Calculated properties

rev-vdW-DF2 run on reaction WCp2* + O* → W(Cp)* + cyclo[CH(O)CHCHCHCH]* on W(110) (remark: this method puts whole depositions too far uphill) finished: ΔE_rxn (species adsorbed separately) = 1.63 eV
optB88-vdW//rev-vdW-DF2 run on cyclo[CCCCHCH](a) → CCHCHCC(a) step on an IrAl(110) slab with mixed Al–Ir termination (remark: not checked against measurements) finished: ΔE_rxn (species adsorbed separately) = -0.96 eV
rev-vdW-DF2 run on reaction of adsorbed MoNCl2 with adsorbed H to produce adsorbed MoNCl and HCl on the Mo/N-terminated (001) surface of β-Mo2N (remark: this method puts whole depositions too far uphill) finished: ΔE_rxn (species adsorbed separately) = 1.78 eV
r2SCAN+rVV10 run on amorphous TiO2 film surface with an areal OH density of 4.1/nm², reaction O-H* + MoO2Cl2 → O-MoO2Cl* + HCl, 1.46 nm² supercell (remark: not checked against measurements; one patch of a glass that a learned potential made) finished: reaction energy with the products still adsorbed, referenced to the separated reactants = -1.07 eV, energy of the separated products relative to the separated reactants = -0.60 eV, desorption energy E_des of the gas-phase product = 0.47 eV
rev-vdW-DF2 on r2SCAN+rVV10 geometries run on amorphous SiO2 containing one OH for every six silicon atoms (simulated as Si36O75H6), reaction Si-OH + NH3 → Si-NH2 + H2O of one molecule with one Si-OH bond, r(Si–O) = 1.61 Å, θ(Si–O–H) = 125°, one bond selected for low ETS, attacked Si CN = 4 (O), leaving O CN = 1 (H) + 1 (Si) (remark: the same calculation in r2SCAN+rVV10 missed its lab check on reaction energies; the glass is a bond-switching model) finished: ΔEr (free gas + empty glass → reacted glass + free gaseous byproduct, < 0 if favorable) = 0.55 eV
r2SCAN+rVV10 run on clean Si(001)-(2×1) under −3.0% biaxial strain, reaction C (adatom) + Si (top layer) → C (top layer) + Si (adatom) (an adatom's exchange into the top layer), 2.22 nm² surface cell (remark: not checked against measurements) finished: reaction energy (negative = exothermic) = -0.50 eV
optB88-vdW//rev-vdW-DF2 run on reaction Mo(CH2CHCH2)Cp(CO)* → Mo(CH2CHCH2)(Cp)* + CO* on Mo(110) (remark: this method puts whole depositions too far uphill) finished: ΔE_rxn (species adsorbed separately) = 0.33 eV
rev-vdW-DF2 run on dissociation of adsorbed Al(C2H5)(acac) into adsorbed Al(C2H5) and adsorbed acac on Al/Rh-terminated RhAl(110), acac: acetylacetonate (remark: this method puts whole depositions too far uphill) finished: ΔE_rxn (species adsorbed separately) = 0.88 eV
RPBE//rev-vdW-DF2 run on HCHO* dissociation to HCO* + H* at the (10-15) surface of ruthenium (remark: not checked against measurements) finished: ΔE_rxn (species adsorbed separately) = -0.17 eV
ωB97M-V//r2SCAN+rVV10 run on model SiOCH: methylated a-SiO2, 2.8 Si-CH3 nm⁻², 1.4 OH nm⁻², reaction O-H* + Ru(C6H6)(chd) → O-Ru(C6H6)(chd·H)* (Ru(C6H6)(chd) = (benzene)(1,3-cyclohexadiene)ruthenium), 1.45 nm² supercell (remark: not checked against measurements; one patch of a glass that a learned potential made; the slab may have a lower form) finished: reaction energy with the products still adsorbed, referenced to the separated reactants = -0.81 eV
r2SCAN+rVV10//rev-vdW-DF2 run on the reaction NH3* + Cl* → NH2* + HCl* on Si-terminated C49-TiSi2(021) (axes a < c < b) (remark: not checked against measurements) finished: ΔE_rxn (species adsorbed separately) = 0.65 eV
rev-vdW-DF2 run on reaction AlH* → Al* + H* on the Al/Sc-terminated Al3Sc(111) surface (remark: this method puts whole depositions too far uphill) finished: ΔE_rxn (species adsorbed separately) = -0.26 eV
RPBE//r2SCAN+rVV10 run on Si(110), with one H on each top Si atom, etch step (*Si)(*SiH)SiF2 → the surface without it + SiF2(g) (SiF2 leaving; once the site has reacted with 1 HF), 1.25 nm² cell (remark: not checked against measurements) finished: reaction energy (to the adsorbed products, before desorption) = 0.99 eV
rev-vdW-DF2 run on the reaction C2H2* → CHC* + H* on Ru/Si-terminated CsCl-type RuSi(110) (remark: not checked against measurements) finished: ΔE_rxn (species adsorbed separately) = 0.38 eV
RPBE//rev-vdW-DF2 run on the reaction CF3C(O)CC(O)CF2O* → CF2C(O)CC(CF3)O* + O* on Cu(111) (remark: not checked against measurements) finished: ΔE_rxn (species adsorbed separately) = 1.24 eV
rev-vdW-DF2 on r2SCAN+rVV10 geometries run on borophosphosilicate glass with a 3:2:14 molar ratio of boron to phosphorus to silicon (model composition Si28B6P4O75), reaction P=O + NH3 → P(NH2)-OH of one molecule with one P=O bond, one typical site, bond length 1.45 Å, first shell of attacked P: O at 1.45, 1.57, 1.57, 1.60 Å, first shell of double-bonded O: 1 P (remark: the same calculation in r2SCAN+rVV10 missed its lab check on reaction energies; the glass is a bond-switching model) finished: ΔrE relative to the infinitely separated molecule and glass, negative if exoergic = 0.76 eV
RPBE//rev-vdW-DF2 run on reaction iPr-dad* → 2 CH3CH(CH3)NCH* on Al/Co-terminated CoAl(110), iPr-dad: 1,4-diisopropyl-1,4-diazabutadiene (remark: not checked against measurements) finished: ΔE_rxn (species adsorbed separately) = -0.71 eV
rev-vdW-DF2 run on reaction TiCpCl2* → TiCl2* + (Cp)* on N/Ti-terminated TiN(100) (remark: this method puts whole depositions too far uphill) finished: ΔE_rxn (species adsorbed separately) = 1.06 eV
rev-vdW-DF2 run on adsorbed SiF + adsorbed H → adsorbed HF + adsorbed Si over Rh(111) (remark: not checked against measurements) finished: ΔE_rxn (species adsorbed separately) = 1.98 eV
rev-vdW-DF2 run on reaction Ir(CH2CHCHCH2)(Cp)* + O* → Ir(Cp)* + CH2CHCHCH2O* on Ir(211) (remark: this method puts whole depositions too far uphill) finished: ΔE_rxn (species adsorbed separately) = -1.05 eV
optB88-vdW//rev-vdW-DF2 run on reaction SiH4* + Cl* → SiH3* + HCl* on Ni/Si-terminated NiSi(010) (axes b < a < c) (remark: not checked against measurements; a pose with a barely broken bond is lower) finished: ΔE_rxn (species adsorbed separately) = 1.02 eV
optB88-vdW//r2SCAN+rVV10 run on hydroxylated monoclinic ZrO2(-111), with 4.5 bridging OH per nm², reaction O-H* + Ru(tmm)(CO)3 → O-Ru(CO)3(tmm·H)* (Ru(tmm)(CO)3 = tricarbonyl(trimethylenemethane)ruthenium) at a full inhibitor layer of 3-hexyne (bound by hexyne + H* → C6H11*; 3.0 per nm²), 1.33 nm² cell (remark: not checked against measurements) finished: reaction energy with the products still adsorbed, referenced to the separated reactants = 2.21 eV
rev-vdW-DF2 run on reaction Hacac* → acac* + H* on Si-terminated PtSi(011) (axes b < a < c), Hacac: acetylacetone (enol), acac: acetylacetonate (remark: not checked against measurements) finished: ΔE_rxn (species adsorbed separately) = -0.59 eV
r2SCAN+rVV10 run on Ti(0001) + 0.8 Cl nm⁻² (terrace), etch step *Ti + *Cl → TiCl(g) (the Ti is an adatom, and takes Cl from the terrace), 1.19 nm² surface cell (remark: not checked against measurements; r2SCAN+rVV10's magnetism here may be an artefact) finished: reaction energy excluding product desorption = 0.04 eV
r2SCAN+rVV10//rev-vdW-DF2 run on decomposition of chemisorbed or physisorbed PH2 to surface-bound PH and H on Co/Si-terminated CoSi(100) (remark: not checked against measurements; the slab's lower magnetic state isn't used) finished: ΔE_rxn (species adsorbed separately) = -0.14 eV
optB88-vdW//rev-vdW-DF2 run on decomposition of adsorbed Ru(CH3CH(CH2)CH3)Cl(CO)3 to adsorbed Ru(CH3C(CH2)CH3)Cl(CO)3 and an adsorbed hydrogen atom on the aluminum-terminated (100) surface of RuAl (remark: this method puts whole depositions too far uphill) finished: ΔE_rxn (species adsorbed separately) = 0.22 eV
RPBE//r2SCAN+rVV10 run on otherwise clean Si0.5Ge0.5(001)-2×1, strained to the lattice of Si (−2.0%), reaction Cl* + H* → HCl(g) (recombinative desorption) at the two atoms of one dimer (Ge-Cl and Ge-H), 2.36 nm² cell (remark: not checked against measurements; one random arrangement of the alloy; the reference surface relaxed to a lower form) finished: reaction energy including product desorption = 1.21 eV, surface reaction energy excluding product desorption = 1.35 eV, desorption energy E_des (gaseous product) = -0.15 eV
RPBE//rev-vdW-DF2 run on reaction H2* + O* → OH* + H* on Si-terminated hexagonal MoSi2(10-11) (remark: not checked against measurements) finished: ΔE_rxn (species adsorbed separately) = -0.32 eV
r2SCAN+rVV10//rev-vdW-DF2 run on surface reaction Al(N(CH3)2)(CH3)(ads) → Al(N(CH3)2)(ads) + CH3(ads) on the Al termination of Al3Ta(110) (remark: this method puts whole depositions too far uphill) finished: ΔE_rxn (species adsorbed separately) = 1.01 eV
RPBE//r2SCAN+rVV10 run on clean a-InGaZnO4, etch step (*F)2(*O)2(*OH)Zn → the surface without it + ZnF2(g) (ZnF2 leaving; once the site has reacted with 2 HF), 1.16 nm² surface cell (remark: not checked against measurements; one patch of a glass that a learned potential made; other bonds change too) finished: ΔE to the separated products = 1.42 eV
r2SCAN+rVV10//rev-vdW-DF2 run on the reaction CNH* → CN* + H* on Co(0001) (remark: not checked against measurements) finished: ΔE_rxn (species adsorbed separately) = -0.73 eV
RPBE//rev-vdW-DF2 run on the reaction C2H6* → C2H5* + H* on Al/Ni-terminated NiAl(110) (remark: not checked against measurements) finished: ΔE_rxn (species adsorbed separately) = 0.99 eV